Computed values

We ran RPBE ΔSCF on r2SCAN+rVV10 geometries on a Cl atom (bonded to Hf, and to Mo of the surface) of intact adsorbed HfCl4 on Mo(110)-(2×1)-O (θ = 1/2, 3-fold hollow sites) (adsorbate coverage of 0.89 per nm²) (remark: not checked against measurements; at best metastable, as a reacted form is lower) and found that its Cl 2p3/2 binding energy shift relative to Cl bonded to Hf in gas-phase HfCl4 (work function of the adsorbate-free surface added) is -2.15 eV. We ran HSE06 ΔSCF on r2SCAN+rVV10 geometries on a Cl atom (bonded to Hf; accepting 3 H bonds from O) of intact adsorbed HfCp2Cl2 on amorphous Al2O3 with 7.2 OH per nm² (coverage 0.90 per nm²) (remark: not checked against measurements; one small patch, and a learned potential made the glass; the surface is metastable, as it has a lower form) and found that its core-level Cl 2p3/2 binding-energy shift (relative to Cl bonded to Hf in gaseous HfCp2Cl2) is -0.79 eV. When a Cl atom (in Cl3Hf; bonded to Hf; one of 3 alike) of reacted HfCl4 (split into Cl3Hf (on O) and Cl (on Si)) on a-SiO2 (4.1 Si-CH3/nm²) (adsorbate coverage of 0.69 per nm²) is calculated with HSE06 ΔSCF on r2SCAN+rVV10 geometries (remark: not checked against measurements; one small patch, and a learned potential made the glass; other products may be lower), the ΔBE(Cl 2p3/2) vs. Cl bonded to Hf in HfCl4(g) is -1.40 eV. We ran PBEsol ΔSCF on r2SCAN+rVV10 geometries on a Cl atom (bonded to B, and to 2 Ru of the surface) of intact adsorbed BCl3 on 0.25 ML O(hcp)/Ru(0001)-(2×2) (adsorbate coverage of 0.99 per nm²) (remark: not checked against measurements; at best metastable, as a reacted form is lower) and found that its Cl 2p3/2 binding energy shift relative to Cl bonded to B in gas-phase BCl3 (work function of the adsorbate-free surface added) is -2.43 eV.